Computed values

r2SCAN run on triclinic intermetallic La₂₇MnIr₁₇ (P1), dilute Mn solute (remark: with the Mn on La) finished: enthalpy of solution of the dopant = -0.03 eV, dopant ΔH_sol at saturation = 0.09 eV, ΔV per solute atom = -7.4 Å3, vacancy–solute binding energy E_b = -0.01 eV
r²SCAN+rVV10 run on monoclinic Ba(BrO₃)₂·H₂O (201̄) surface (C2/c) (remark: about 0.3 eV less on a face of like energy) finished: electron affinity (semilocal DFT) = 2.71 eV, ionization potential (semilocal DFT) = 7.46 eV
r²SCAN+D3 run on tetragonal mercury beryllium telluride HgBeTe₂ (110) surface (I4̄2d) finished: ionization potential (semilocal DFT) = 5.23 eV, electron affinity (semilocal DFT) = 3.76 eV
r2SCAN run on Lu2ScNi9 (R3m) finished: shear modulus = 69 GPa, elastic modulus = 181 GPa